Calculated properties

## CaRu2PN in Cmcm
r2SCAN results
mean Bader basin volume (Ca): 11.9 Å³
mean Bader basin volume (Ru): 15.8 Å³
mean Bader basin volume (P): 15.5 Å³
mean Bader basin volume (N): 12.4 Å³

## Y4Pd2Zn5 in P2/m
r2SCAN results
mean Bader basin volume (Y): 16.7 Å³
mean Bader basin volume (Pd): 24.0 Å³
mean Bader basin volume (Zn): 23.4 Å³

## ZrSnBi in P4/nmm
r2SCAN+rVV10 results
mean Bader basin volume (Zr): 16.6 Å³
mean Bader basin volume (Sn): 25.4 Å³
mean Bader basin volume (Bi): 32.3 Å³

## Nb2Rh9Ga in P4/mmm
r2SCAN results
mean Bader basin volume (Nb): 11.8 Å³
mean Bader basin volume (Rh): 15.1 Å³
mean Bader basin volume (Ga): 11.2 Å³

## MnNi6Ir in P4/mmm
r2SCAN results
mean Bader basin volume (Mn): 10.3 Å³
mean Bader basin volume (Ni): 11.0 Å³
mean Bader basin volume (Ir): 16.1 Å³

## TaNiIrAl in F-43m
r2SCAN results
mean Bader basin volume (Ta): 12.8 Å³
mean Bader basin volume (Ni): 13.4 Å³
mean Bader basin volume (Ir): 24.9 Å³
mean Bader basin volume (Al): 6.0 Å³

## Ni2MnFe3(PO4)6 in R3
r2SCAN+U results
mean Bader basin volume (Ni): 10.2 Å³
mean Bader basin volume (Mn): 6.7 Å³
mean Bader basin volume (Fe): 7.3 Å³
mean Bader basin volume (P): 2.8 Å³
mean Bader basin volume (O): 14.7 Å³

## Rb3IO4 in Imm2
r2SCAN results
mean Bader basin volume (Rb): 27.0 Å³
mean Bader basin volume (I): 21.4 Å³
mean Bader basin volume (O): 18.0 Å³

## KAg2BiCl6 in R3
r2SCAN+rVV10 results
mean Bader basin volume (K): 21.1 Å³
mean Bader basin volume (Ag): 19.9 Å³
mean Bader basin volume (Bi): 21.0 Å³
mean Bader basin volume (Cl): 31.1 Å³

## TlMnCl3 in Pnma
r2SCAN+U results
mean Bader basin volume (Tl): 30.6 Å³
mean Bader basin volume (Mn): 11.2 Å³
mean Bader basin volume (Cl): 28.2 Å³

## Ca2LaAl6 in P6/mmm
r2SCAN results
mean Bader basin volume (Ca): 14.7 Å³
mean Bader basin volume (La): 23.9 Å³
mean Bader basin volume (Al): 26.4 Å³

## CuInSn2 in R3m
r2SCAN results
mean Bader basin volume (Cu): 16.4 Å³
mean Bader basin volume (In): 27.9 Å³
mean Bader basin volume (Sn): 26.5 Å³